Q: What does GGA-PBEsol give for Ba$_2$InSbO$_6$ (space group No. 123)?
A: The lowest optical phonon at the zone centre (negative if imaginary) is 83.81 cm⁻¹.

Task: estimate the GGA-PBEsol result for a sheet of Hg$_2$PBr.
Answer: lowest optical phonon at the zone centre (negative if imaginary) 20.33 cm⁻¹

Q: What does LDA give for Ge$_3$Si (space group No. 156)?
A: The lowest optical phonon at the zone centre (negative if imaginary) is 61.02 cm⁻¹.

Task: estimate the GFN1-xTB (tight binding) result for ZrMoS$_4$ (space group No. 187) (remark: doubtful: it relaxed to a cell whose proportions differ from the given one's by over 8%).
Answer: lowest optical phonon at the zone centre (negative if imaginary) 25.31 cm⁻¹

Task: estimate the GGA-PBE result for lanthanum copper oxyselenide (space group No. 129) (+2% biaxial strain in the (001) plane, other dimensions held).
Answer: lowest optical phonon at the zone centre (negative if imaginary) 24.41 cm⁻¹, mean electronic relative permittivity 8.166 and long-wavelength refractive index (mean over directions) 2.858

Task: estimate the PET-OMat-S (machine-learned potential) result for Ti$_3$C$_2$F (space group No. 115).
Answer: lowest optical phonon at the zone centre (negative if imaginary) 94.48 cm⁻¹

Q: What does GGA-PBEsol give for Ru4GeSi3 (space group R3) (-1% biaxial strain in the (0001) plane)?
A: The lowest optical phonon at the zone centre (negative if imaginary) is 151.6 cm⁻¹.

Q: What does LDA give for Mg$_2$Br$_3$I (space group No. 187)?
A: The lowest optical phonon at the zone centre (negative if imaginary) is 25.33 cm⁻¹.

Q: What does GGA-PBE give for HCdOCl (space group No. 186) (+2.4% uniaxial strain along [11-20])?
A: The lowest optical phonon at the zone centre (negative if imaginary) is 14.60 cm⁻¹, the mean electronic relative permittivity is 3.484 and the long-wavelength refractive index (mean over directions) is 1.867.

Task: estimate the GFN1-xTB (tight binding) result for ReNb$_3$S$_4$Se$_4$ (space group No. 156).
Answer: lowest optical phonon at the zone centre (negative if imaginary) -34.58 cm⁻¹

Task: estimate the GGA-PBEsol result for GeSi$_{11}$ (space group No. 25) (+1% uniaxial strain along [010]).
Answer: lowest optical phonon at the zone centre (negative if imaginary) 90.63 cm⁻¹

Q: What does MACE-MPA-0 (machine-learned potential) give for InGaAs$_2$ (space group No. 156) (+1.6% biaxial strain in the (0001) plane, other dimensions held)?
A: The lowest optical phonon at the zone centre (negative if imaginary) is 40.34 cm⁻¹.